DFT results

According to HSE06-D3(BJ) on r2SCAN+rVV10 geometries, a bilayer of GaSe-type GaInS2 (S-In-Ga-S from the bottom) on SnSe2 in AbC CaaC stacking (atomic planes listed from the bottom, A/B/C for anions, layers strained to share one in-plane unit cell) (remark: not checked against measurements) has a potential step (top vacuum minus bottom vacuum) of 365.3 mV.
According to rev-vdW-DF2, a parallel bilayer of H-WTe2 on ZrS2 in AbC AbA stacking (atomic planes listed from the bottom, A/B/C for anions, layers strained to share one in-plane unit cell) (remark: not checked against measurements; rough, as the gap is nearly or fully closed) has a potential step (top vacuum minus bottom vacuum) of 621.6 mV, an interlayer shear mode (SM) frequency for rigid layers of 19.5 cm^-1 and an interlayer breathing frequency ωLB in the rigid-layer model of 33.6 cm^-1.
According to rev-vdW-DF2, a bilayer of GaSe-type GaInSe2 (Se-In-Ga-Se from the bottom) on SnSe2 in AbC BaaB stacking (sites lettered from the bottom, anions in capitals, strained to a common lattice) (remark: not checked against measurements) has a potential step (top vacuum minus bottom vacuum) of 247.8 mV, an interlayer shear mode (SM) frequency for rigid layers of 13.1 cm^-1 and an interlayer breathing frequency ωLB in the rigid-layer model of 24.4 cm^-1.
According to optB86b-vdW, a bilayer of BiTeBr (Te-Bi-Br from the bottom) in AbC BaC stacking (sites labeled bottom to top, uppercase for anions and lowercase for cations) (remark: not checked against measurements) has a potential step (top vacuum minus bottom vacuum) of -1555.2 mV, an interlayer shear mode (SM) frequency for rigid layers of 12.7 cm^-1 and an interlayer breathing frequency ωLB in the rigid-layer model of 21.9 cm^-1.
At the rev-vdW-DF2 level, a bilayer of GaSe-type GaInTe2 (Te-Ga-In-Te from the bottom) in AbbA CaaC stacking (sites labeled bottom to top, uppercase for anions and lowercase for cations) (remark: not checked against measurements) shows a potential step (top vacuum minus bottom vacuum) of -132.4 mV, an interlayer shear mode (SM) frequency for rigid layers of 12.0 cm^-1 and an interlayer breathing frequency ωLB in the rigid-layer model of 20.6 cm^-1.
According to optB86b-vdW, a bilayer of SnSSe (Se-Sn-S from the bottom) on SnS2 midway between AbC AbC and AbC BcA stacking (sites lettered from the bottom, anions in capitals, strained to a common lattice) (remark: not checked against measurements) has a potential step (top vacuum minus bottom vacuum) of -264.7 mV.
At the rev-vdW-DF2 level, a parallel bilayer of CdI2-type ZnBr2 on SnS2 in AbC CaB stacking (atomic planes listed from the bottom, A/B/C for anions, layers strained to share one in-plane unit cell) (remark: not checked against measurements) shows a potential step (top vacuum minus bottom vacuum) of 30.9 mV.
At the optB86b-vdW level, PtSSe stacked AbC AcB on a ZrS2 layer, its S side down and Se side up (S-Pt-Se) (atomic planes listed from the bottom, A/B/C for anions, layers strained to share one in-plane unit cell) (remark: not checked against measurements) shows a potential step (top vacuum minus bottom vacuum) of 671.3 mV, an interlayer shear mode (SM) frequency for rigid layers of 17.4 cm^-1 and an interlayer breathing frequency ωLB in the rigid-layer model of 35.5 cm^-1.
According to rev-vdW-DF2, a parallel bilayer of GaSe-type InTe in AbbA BccB stacking (sites lettered from the bottom, anions in capitals) (remark: not checked against measurements) has a potential step (top vacuum minus bottom vacuum) of -44.3 mV, an interlayer shear mode (SM) frequency for rigid layers of 12.4 cm^-1, an interlayer breathing frequency ωLB in the rigid-layer model of 20.3 cm^-1 and a ΔV (electrostatic potential averaged over atomic sites, top layer − bottom layer) of -45.2 mV.